DFT results

When the reaction O-H* + SiH3Cl → O-SiH3* + HCl on amorphous HfO2 with 6.7 OH per nm² (1.19 nm² cell, gas at 10 Pa) is calculated with transition-state theory on r2SCAN+rVV10 (remark: not checked against measurements; one patch of a glass that a learned potential made; other bonds change too), the E_a for desorption of the gaseous product (Arrhenius, 250 °C) is 0.34 eV, the lg(A/s⁻¹), desorption of the gaseous product, T = 250 °C is 15.2 and the log10 k in s⁻¹ for the product desorption step at 250 °C is 12.0.

When the reaction Mo(CO)6 → Mo(CO)5* + CO* at a full inhibitor layer of pivalic acid (bound by tBuCOOH → C5H9O2* + ½ H2; 3.9 per nm²), less one molecule per cell, on bare TiN(100) (1.78 nm² cell) is calculated with optB88-vdW//r2SCAN+rVV10 (remark: not checked against measurements; its electronic state is in doubt), the reaction barrier from the adsorbed state is 2.87 eV and the ΔE_rxn (separated reactants → adsorbed products) is 0.11 eV.

We ran transition-state theory on optB88-vdW//r2SCAN+rVV10 on the reaction [C2H3O2]* + Mo(MeCp)(CO)2(NO) → [C2H3O2]Mo(MeCp)(CO)(NO)* + CO (Mo(MeCp)(CO)2(NO) = dicarbonyl(methylcyclopentadienyl)(nitrosyl)molybdenum) at a full inhibitor layer of acetic acid (bound by AcOH + OH* → C2H3O2* + H2O; 3.4 per nm²) on non-crystalline SiO2 with 4.1 surface OH groups per square nanometer (cell footprint 1.45 nm², gas pressure set to 10 Pa) (remark: not checked against measurements; from a constrained structure, not a true saddle; one patch of a glass that a learned potential made; the slab has a lower form; with estimated vibrations) and found that its log10 of the site-normalized net reaction rate in s⁻¹ at 150 °C, with competing channels neglected is -8.9, its log10 of the site-normalized net reaction rate in s⁻¹ at 250 °C, with competing channels neglected is -7.4 and its log10 of the site-normalized net reaction rate in s⁻¹ at 350 °C, with competing channels neglected is -6.4.

We ran transition-state theory on optB88-vdW//r2SCAN+rVV10 on the reaction Ru(EtCp)2 → C14H17Ru* + H* (by C-H scission; Ru(EtCp)2 = bis(ethylcyclopentadienyl)ruthenium) at a full inhibitor layer of 1-hexene (bound by BuCHCH2 → C6H11* + ½ H2; 4.4 per nm²) on bare Ru(0001) (1.57 nm² cell, gas at 10 Pa) (remark: not checked against measurements; assumes that the H is carried off; with estimated vibrations) and found that its log10 of the site-normalized net reaction rate in s⁻¹ at 150 °C, with competing channels neglected is -14.3, its log10 of the site-normalized net reaction rate in s⁻¹ at 250 °C, with competing channels neglected is -11.9 and its log10 of the site-normalized net reaction rate in s⁻¹ at 350 °C, with competing channels neglected is -10.2.

When H2 adsorbed on hydroxylated monoclinic ZrO2(-111), with 4.5 bridging OH per nm², carrying the product of O-H* + MoOF4 → O-MoOF3* + HF (1.33 nm² cell, gas at 10 Pa) is calculated with transition-state theory on optB88-vdW//r2SCAN+rVV10 (remark: not checked against measurements; includes a rearrangement of the surface), the base-10 logarithm of the equilibrium fractional coverage of the intact adsorbate at 250 °C, without reactions is -9.2.

When the reaction [C3H4F3S]* + Hf(NMe2)4 → NMe2* + [C3H4F3S]Hf(NMe2)3 (Hf(NMe2)4 = tetrakis(dimethylamido)hafnium) at a full inhibitor layer of CF3C2H4SH (bound by CF3C2H4SH → C3H4SF3* + ½ H2; 6.1 per nm²) on bare W(110) surface (cell footprint 1.48 nm², gas pressure set to 10 Pa) is calculated with transition-state theory on rev-vdW-DF2//r2SCAN+rVV10 (remark: not checked against measurements; an inhibitor lifts off the surface, over an unknown barrier; from a constrained structure, not a true saddle; with estimated vibrations), the log10 k_fwd (k_fwd in s⁻¹, adsorbed reactant) at 250 °C is -87.2.

When the reaction C5H9O* → C4H9* + CO* at a full inhibitor layer of pivalic acid (bound by tBuCOOH → C5H9O* + O* + ½ H2; 2.6 per nm²) on bare Mo(110) surface (A = 1.54 nm² per cell) is calculated with transition-state theory on r2SCAN+rVV10 (remark: this method missed its lab check on layers' densities and losses; faster ways of decomposing weren't searched; the product can fall back, so it assumes a further step that takes 1 s; the products may lie far above their lowest places; with estimated vibrations), the log10 of the site-normalized net reaction rate in s⁻¹ at 150 °C, with competing channels neglected is -18.4, the log10 of the site-normalized net reaction rate in s⁻¹ at 250 °C, with competing channels neglected is -14.9, the log10 of the site-normalized net reaction rate in s⁻¹ at 350 °C, with competing channels neglected is -12.5 and the log10 of the site-normalized net reaction rate in s⁻¹ at 450 °C, with competing channels neglected is -10.8.

We ran transition-state theory on ωB97M-V//r2SCAN+rVV10 on the reaction N-H* + HfCl4 → N-HfCl3* + HCl at a full inhibitor layer of (3-aminopropyl)triethoxysilane (bound by APTES → SiC9H22NO3* + H*; 1.7 per nm²), less one molecule per cell, on amorphous Si3N4 with 4.3 NH2 and 4.3 NH per nm² (1.16 nm² cell, gas at 10 Pa) (remark: not checked against measurements; an unconfirmed saddle; its edge-sharing tetrahedra may be unusually reactive; one patch of a glass that a learned potential made; the separated products may be too high; the slab has a lower form; with estimated vibrations) and found that its log10 of the site-normalized net reaction rate in s⁻¹ at 150 °C, with competing channels neglected is -0.5, its log10 of the site-normalized net reaction rate in s⁻¹ at 250 °C, with competing channels neglected is 2.8 and its log10 of the site-normalized net reaction rate in s⁻¹ at 350 °C, with competing channels neglected is 4.0.

We ran transition-state theory on optB88-vdW//r2SCAN+rVV10 on the reaction [C4H10O3P]* + Ru(tmm)(CO)3 → [C4H10O3P]Ru(tmm)(CO)2* + CO (Ru(tmm)(CO)3 = tricarbonyl(trimethylenemethane)ruthenium) at a full inhibitor layer of butylphosphonic acid (bound by BuPO3H2 + OH* → PC4H10O3* + H2O; 4.7 per nm²) on non-crystalline Ta2O5 with 4.7 surface OH groups per square nanometer (cell footprint 1.27 nm², gas pressure set to 10 Pa) (remark: not checked against measurements; one patch of a glass that a learned potential made; the separated products may be too high; the slab has a lower form; with estimated vibrations) and found that its E_a for desorption of the gaseous product (Arrhenius, 250 °C) is 0.15 eV and its log10 k in s⁻¹ for the product desorption step at 250 °C is 11.1.

We ran transition-state theory on r2SCAN+rVV10 on the reaction [C6H5N]H* + Ru(EtCp)2 → [C6H5N]Ru(EtCp)* + EtCpH (Ru(EtCp)2 = bis(ethylcyclopentadienyl)ruthenium) at a full inhibitor layer of aniline (bound by aniline + OH* → C6H6N* + H2O; 4.3 per nm²) on non-crystalline InGaZnO4 with 6.9 surface OH groups per square nanometer (cell footprint 1.16 nm², gas pressure set to 10 Pa) (remark: not checked against measurements; from a constrained structure, not a true saddle; its electronic state is in doubt; one patch of a glass that a learned potential made; the slab has a lower form; with estimated vibrations) and found that its log10 of the prefactor of the reaction from the adsorbed state in s⁻¹ at 250 °C is 13.0 and its log10 k_fwd (k_fwd in s⁻¹, adsorbed reactant) at 250 °C is -48.2.

We ran HSE06-D3(BJ)//r2SCAN+rVV10 on the reaction Mo(MeCp)(CO)2(NO) → Mo(MeCp)(CO)(NO)* + CO (Mo(MeCp)(CO)2(NO) = dicarbonyl(methylcyclopentadienyl)(nitrosyl)molybdenum) on amorphous MoO3 surface bearing 4.1 OH groups per square nanometer, a model of the native oxide on Mo metal (A = 1.46 nm² per cell) (remark: not checked against measurements; its electronic state is in doubt; one patch of a glass that a learned potential made; other bonds change too) and found that its reaction energy between isolated reactants and isolated products is -0.03 eV.

We ran transition-state theory on rev-vdW-DF2//r2SCAN+rVV10 (no better than guessing on published processes) on the initial uptake of SiHCl3 with no inhibitor on bare Si(100), with buckled dimers (p(2×2)) versus amorphous Si3N4 with 4.3 NH2 and 4.3 NH per nm² (precursor supplied at 10 Pa) (remark: this method missed its lab check on sticking probabilities; first steps on ideal surfaces, not a film's selectivity; one patch of a glass that a learned potential made; the slab has a lower form; this approach missed its lab check on selectivity; uptake on Si3N4 may be too low) and found that its log10 uptake rate ratio (bare Si to Si3N4) at 400 °C is 1.4, its log10 uptake rate ratio (bare Si to Si3N4) at 500 °C is 1.3 and its log10 uptake rate ratio (bare Si to Si3N4) at 600 °C is 0.6.

We ran transition-state theory on rev-vdW-DF2//r2SCAN+rVV10 on the reaction Ru(tmm)(CO)3 → Ru(CO)3* + tmm* (Ru(tmm)(CO)3 = tricarbonyl(trimethylenemethane)ruthenium) at a full inhibitor layer of butyltrihydroxysilane (bound by Si(nBu)(OH)3 → SiC4H11O3* + ½ H2; 5.4 per nm²), less one molecule per cell, on bare Cu(111) surface (cell footprint 1.48 nm², gas pressure set to 10 Pa) (remark: not checked against measurements; a lower path may exist; a surface atom is drawn up, over an unknown barrier; from a constrained structure, not a true saddle; its electronic state is in doubt; the final products' energy is unknown; the inhibitors move aside, over an unknown barrier; the reference layer relaxed to a lower form; with estimated vibrations) and found that its log10 of the site-normalized net reaction rate in s⁻¹ at 150 °C, with competing channels neglected is -45.7, its log10 of the site-normalized net reaction rate in s⁻¹ at 250 °C, with competing channels neglected is -37.0 and its log10 of the site-normalized net reaction rate in s⁻¹ at 350 °C, with competing channels neglected is -31.1.

We ran r2SCAN+rVV10 on the reaction MoO2Cl2 → MoO2Cl2* (in which the surface's Ge-Si bond parts) on Si0.5Ge0.5(100)-(2×1):H (1 H per dimer atom) (A = 1.22 nm² per cell) (remark: one random arrangement of the alloy) and found that its O–Si separation at the saddle point for the bond that forms is 1.74 Å, its Ge–Si separation at the saddle point for the bond that breaks is 2.68 Å and its lower bound on ν_imag of the transition state is 112 1/cm.

When tricarbonyl(2,3-dimethylbutadiene)ruthenium adsorbed on amorphous Al2O3 slab terminated by 7.2 F per nm² (A = 1.11 nm² per cell) is calculated with transition-state theory on r2SCAN+rVV10 (remark: not checked against measurements; one patch of a glass that a learned potential made; the slab has a lower form), the Arrhenius E_des for intact molecular desorption at 250 °C is 1.11 eV, the log10 of the pre-exponential for desorption of the adsorbed molecule without reaction, in s⁻¹, at 250 °C is 18.6, the log10(k_des/s⁻¹) for molecular desorption at 150 °C is 5.3, the log10(k_des/s⁻¹) for molecular desorption at 250 °C is 7.9, the log10(k_des/s⁻¹) for molecular desorption at 350 °C is 9.6 and the log10(k_des/s⁻¹) for molecular desorption at 450 °C is 10.8.

We ran rev-vdW-DF2//r2SCAN+rVV10 on the reaction O-H* + Ru(tmm)(CO)3 → O-Ru(CO)3(tmm·H)* (Ru(tmm)(CO)3 = tricarbonyl(trimethylenemethane)ruthenium) on hydroxylated hexagonal La2O3(0001), with 10.0 OH per nm² (1.20 nm² cell) (remark: r2SCAN+rVV10 missed its lab check on barriers; includes a rearrangement of the surface; the saddle may be that of another motion; the slab has a lower form; the surface has many forms, and lower ones may exist) and found that its reaction barrier from the adsorbed state is 0.95 eV.

When the reaction O-[C3H9Si]* + HfCl4 → O-HfCl3* + [C3H9Si]Cl at a full inhibitor layer of (dimethylamino)trimethylsilane (bound by SiMe3(NMe2) + H* → SiC3H9* + C2H7N; 2.3 per nm²) on hydroxylated rutile-type SnO2(110) with 4.7 μ1-OH and 4.7 μ2-OH per nm² (A = 1.29 nm² per cell) is calculated with r2SCAN+rVV10 (remark: not checked against measurements; sensitive to the slab's thickness; the top may be a constrained point on the way into the layer), the energy of the transition state with respect to the separated reactants is 0.95 eV.

We ran r2SCAN+rVV10 on MoO2Cl2 adsorbed on a full inhibitor layer of trimethoxy(propyl)silane (bound by Si(nPr)(OMe)3 + H* → SiC5H13O2* + CH4O; 2.0 per nm²) on amorphous WO3 with 4.1 OH per nm² (a model of tungsten's native oxide) (1.46 nm² cell) (remark: not checked against measurements; one patch of a glass that a learned potential made) and found that its energy change on adsorption of the intact molecule (negative if bound) is -0.73 eV.

When bis(acetylacetonato)dioxomolybdenum adsorbed on bare cubic TaN(100), distorted (1.54 nm² cell, gas at 10 Pa) is calculated with transition-state theory on rev-vdW-DF2//r2SCAN+rVV10 (remark: not checked against measurements; a structure isn't fully relaxed; crowded by its periodic images; its electronic state is in doubt; the adsorbed molecule has a nearly broken bond; the ideal slab's distortion is peculiar to this cell), the base-10 logarithm of the equilibrium fractional coverage of the intact adsorbate at 250 °C, without reactions is 0.0.

We ran optB88-vdW//r2SCAN+rVV10 on the reaction MoO2(acac)2 → C10H13MoO6* + H* (by C-H scission; MoO2(acac)2 = bis(acetylacetonato)dioxomolybdenum) on bare Pt(111) (1.67 nm² cell) (remark: not checked against measurements; its electronic state is in doubt) and found that its ΔE_rxn (separated reactants → adsorbed products) is -2.04 eV.

We ran HSE06-D3(BJ)//r2SCAN+rVV10 on the reaction O-[C3H9Si]* + TiCl4 → O-TiCl3* + [C3H9Si]Cl at a full inhibitor layer of (dimethylamino)trimethylsilane (bound by SiMe3(NMe2) + H* → SiC3H9* + C2H7N; 3.4 per nm²) on amorphous TiO2 with 4.1 OH per nm² (1.46 nm² cell) (remark: not checked against measurements; one patch of a glass that a learned potential made) and found that its energy of the transition state with respect to the separated reactants is 0.10 eV, its reaction barrier from the adsorbed state is 1.40 eV, its ΔE_rxn (separated reactants → adsorbed products) is -1.17 eV and its reaction energy between isolated reactants and isolated products is -0.66 eV.